crystal & symmetry & system & functional & remark & result \\
\hline
non-crystalline Si$_{3}$N$_{4}$ with 4.3 surface NH$_{2}$ and 4.3 surface NH per square nanometer & - & HfCl4 adsorbed on a full inhibitor layer of 1,2,4-triazole (bound by triazole + NH2* → C2H2N3* + NH3; 3.4 per nm²), less one molecule per cell,, 1.16 nm² periodic slab model & r2SCAN+rVV10 & not checked against measurements; one patch of a glass that a learned potential made; the slab has a lower form & molecular adsorption energy (negative if bound) -2.06 eV \\
C & Fd-3m & F on C's site, neutral, 1 unpaired electron, 1e20 defects/cm³ & PBEsol (partly with r2SCAN force constants) + T-matrix and Boltzmann transport & the same calculation in r2SCAN missed its lab check; leaves out scattering by the defect's spin or reorientation; from a small supercell, whose images affect the defect strongly & reduction of the lattice thermal conductivity at 300 K 73 %; added thermal resistivity at 300 K 1.2 m K/kW \\
interstitial H in amorphous In-Ga oxide (In:Ga = 1:1) & - & mean over sites & HSE & a learned potential made the glass; not checked against measurements & lowest single-hop barrier (charge +1, the proton moves to another O) 0.73 eV \\
sinoite (Si$_{2}$N$_{2}$O) & - & defect pair of an O-on-N antisite defect and an O-on-N antisite defect, charge -2, atom: O with 2 Si at 1.63 to 1.74 Å, part of the defect & r²SCAN & the vacancy's electrons may be shared out unevenly & Bader charge of O (ground state) -1.60 e; change in the Bader charge of O (from the perfect crystal) 0.04 e \\
clean Cu(111) surface & - & reaction HfCp(NMe2)3 → Hf(C5H5)(NMe2)2* + NMe2* (HfCp(NMe2)3 = (cyclopentadienyl)tris(dimethylamido)hafnium) at a full inhibitor layer of 1,2,4-triazole (bound by triazole → C2H2N3* + ½ H2; 5.4 per nm²), 1.48 nm² periodic slab model & r2SCAN+rVV10 & an unconfirmed saddle; the inhibitors move aside, over an unknown barrier & Bader charge of the reacting Cu atom at the transition state 0.26 e; Bader charge of the reacting Hf atom at the transition state 2.38 e; Bader charge of the reacting N atom at the transition state -1.14 e \\
alpha-quartz SiO$_{2}$ & P3$_{2}$21, No. 154 & Au at an interstitial site, spin-polarized, total moment 1 μB at charge state 0 and 0 μB at charge state -1, not the lowest-energy structure but a metastable one at charge state -1 & HISS & one charge is never the lowest (negative U) & mass-weighted displacement ΔQ between the charge states (0/-1) 3.28 amu^½ Å; largest displacement of an atom between the charge states (0/-1) 0.26 Å \\
polar orthorhombic (Pca21) ZrO2 with Ca on 3.12% of the cation sites and compensating vacancies on 1.56% of the O sites & - & (111) film at -1% biaxial strain, one quasi-random Zr31CaO63 cell, single domain, axis 1 the long one and 3 along the polarization as counted from fluorite & r²SCAN & not checked against measurements & elastic constant C44 83 GPa; elastic constant C55 80 GPa; elastic constant C66 114 GPa \\
clean RuAl(110) with adsorbed CH$_{2}$F$_{2}$ & - & intact molecule, surface coverage 1.00 nm^-2 & r2SCAN+rVV10 & - & shortest nonbonded distance from adsorbate F to surface Ru 2.77 Å; largest change in C-F bond length on adsorption 0.008 Å; largest change in C-H bond length on adsorption -0.002 Å \\
the gas-phase dissociative ionization e⁻ + 1-C6H12 → CH3CH2CH2CHCHCH2 + H⁺ + 2 e⁻ & - & parent molecule: 1-hexene & B2GP-PLYP-D3(BJ)//ωB97X-D3(BJ) & this method's mean absolute error is over its lab check's limit & thermochemical threshold energy at 0 K 17.09 eV \\
Hf$_{5}$Si$_{4}$ & P4$_{1}$2$_{1}$2, No. 92 & - & rev-vdW-DF2 & - & highest phonon frequency, without LO-TO splitting 401 cm-1; zero-point energy 0.039 eV/atom; vibrational entropy at 298 K per mole of formula units 271.2 J/(mol K) \\
ferroelectric orthorhombic HfO$_{2}$ & - & Ni at an interstitial site, in the energetically most favorable arrangement on its migration route & HSE & the supercell may bias an open shell's anisotropy; not checked against measurements & lowest principal value of the elastic dipole (positive if it expands the crystal) (charge +2, Fermi level at the valence band top) 12.9 eV; middle principal value of the elastic dipole (positive if it expands the crystal) (charge +2, Fermi level at the valence band top) 16.0 eV; highest principal value of the elastic dipole (positive if it expands the crystal) (charge +2, Fermi level at the valence band top) 32.3 eV \\
splitting of CH$_{2}$OH* into CH$_{2}$* and OH* on the TaSi$_{2}$(10-12) surface with silicon as the outermost layer & - & - & rev-vdW-DF2 & this method missed its lab check & activation barrier from the adsorbed reactant 0.77 eV \\